First-principles data

We ran PET-MAD-S 1.6+D3(BJ) (machine-learned potential) on a (11-20)-oriented surface of Zn<sub>3</sub>SSe<sub>2</sub> (#156) (4.0 Å film) and found that its specific surface energy is 0.5 J m⁻².
When the (001) surface of rock-salt LaSe (Fm-3m) (15.3 Å film) is calculated with GGA-PBE, the specific surface energy is 0.4 J m⁻².
When a (11-20)-oriented surface of InGaAlN<sub>3</sub> (#156) (9.9 Å film) is calculated with GGA-PBE, the specific surface energy is 1.4 J m⁻².
We ran SevenNet-l3i5 (machine-learned potential) on a (001)-oriented surface of titanium monoboride (#62) (9.0 Å film) and found that its specific surface energy is 2.9 J m⁻².
When a (110)-oriented surface of β1-NiZn (9.6 Å film) is calculated with GGA-PBEsol (remark: doubtful: it includes the strain energy of another functional's geometry), the specific surface energy is 1.9 J m⁻².
We ran PW91 on a (110)-oriented surface of IrNi<sub>2</sub>Cu (#47) (8.4 Å film) and found that its specific surface energy is 2.3 J m⁻².
We ran PET-MAD-S 1.6 (machine-learned potential) on the (11-20) surface of Pb3S2Se (P-3m1) (8.6 Å film) and found that its specific surface energy is 0.3 J m⁻².
When a (100)-oriented surface of GeSc<sub>2</sub>Se<sub>2</sub>Te<sub>2</sub> (#44) (8.4 Å film) is calculated with GGA-PBEsol, the specific surface energy is 0.3 J m⁻².
We ran GGA-PBEsol on a (100)-oriented surface of TaMnSi<sub>4</sub> (#12) (15.6 Å film) (remark: doubtful: it includes the strain energy of another functional's geometry) and found that its specific surface energy is 1.8 J m⁻².
When a (010)-oriented surface of Ni<sub>3</sub>Sn<sub>3</sub>Bi (#8) (6.1 Å film) is calculated with r²SCAN, the specific surface energy is 1.0 J m⁻².
When a (10-10)-oriented surface of anti-CdI2-type dititanium oxide (10.3 Å film) is calculated with MACE-MPA-0 (machine-learned potential), the specific surface energy is 2.1 J m⁻².
We ran MACE-MPA-0 (machine-learned potential) on a (100)-oriented surface of niobium diarsenide (#12) (16.2 Å film) and found that its specific surface energy is 1.4 J m⁻².
When a (010)-oriented surface of Rh<sub>2</sub>Sn (#62) (8.4 Å film) is calculated with revPBE (remark: doubtful: it includes the strain energy of another functional's geometry), the specific surface energy is 1.3 J m⁻².
We ran GGA-PBEsol on a (010)-oriented surface of TiGeSi (#15) (4.2 Å film) and found that its specific surface energy is 1.7 J m⁻².
When the (10-10) surface of NbMo2 (P-3m1) (11.6 Å film) is calculated with WC (remark: doubtful: it includes the strain energy of another functional's geometry), the specific surface energy is 3.2 J m⁻².
We ran GGA-PBE on a (11-20)-oriented surface of Al<sub>2</sub>CS (#160) (5.2 Å film) and found that its specific surface energy is 1.3 J m⁻².
When a (10-10)-oriented surface of w-boron nitride (#186) (4.4 Å film) is calculated with DFT-LDA (remark: doubtful: it includes the strain energy of another functional's geometry), the specific surface energy is 0.5 J m⁻².
When a (110)-oriented surface of NiMg (#221) (6.4 Å film) is calculated with r²SCAN+rVV10 (remark: doubtful: it includes the strain energy of another functional's geometry), the specific surface energy is 1.6 J m⁻².
We ran GGA-PBE on a (110)-oriented surface of CsCl-type PtAl (8.7 Å film) (remark: doubtful: it includes the strain energy of another functional's geometry) and found that its specific surface energy is 0.9 J m⁻².
When a (110)-oriented surface of rock salt strontium telluride (#225) (11.7 Å film) is calculated with GGA-PBEsol, the specific surface energy is 0.7 J m⁻².
When a (100)-oriented surface of Rb<sub>2</sub>PdTe<sub>2</sub> (#71) (4.0 Å film) is calculated with rev-vdW-DF2 (remark: doubtful: it includes the strain energy of another functional's geometry), the specific surface energy is 0.5 J m⁻².
We ran revPBE on a (11-20)-oriented surface of Be<sub>2</sub>YTaSi<sub>2</sub> (#164) (7.4 Å film) (remark: doubtful: it includes the strain energy of another functional's geometry) and found that its specific surface energy is 1.6 J m⁻².
When a (100)-oriented surface of NbTi (#65) (8.1 Å film) is calculated with GGA-PBEsol, the specific surface energy is 2.1 J m⁻².
We ran MACE-MPA-0 (machine-learned potential) on a (11-20)-oriented surface of TaWN<sub>2</sub> (#156) (9.1 Å film) and found that its specific surface energy is 1.0 J m⁻².